Computed values

Q: What does r²SCAN give for TlRu2O4(PO4) (space group C2)?
A: The ρ is 5.82 g/cc and the crystal binding energy relative to isolated atoms is 4.82 eV atom⁻¹.

Task: estimate the GGA-PBEsol result for TiH (space group Cccm).
Answer: ρ 4.28 g/cc and N(EF) 0.67 per eV per atom

Q: What does r²SCAN give for hexagonal PuNiGa (space group P-62m)?
A: The ρ is 11.75 g/cc, the E_hull (compound itself excluded from the hull) is -40 meV per atom, the crystal binding energy relative to isolated atoms is 4.08 eV atom⁻¹ and the N(EF) is 0.83 per eV per atom.

Task: estimate the r²SCAN result for hexagonal CaAgSn (space group P-6m2).
Answer: ρ 6.01 g/cc, E_hull (compound itself excluded from the hull) -39 meV per atom, crystal binding energy relative to isolated atoms 3.30 eV atom⁻¹ and N(EF) 0.22 per eV per atom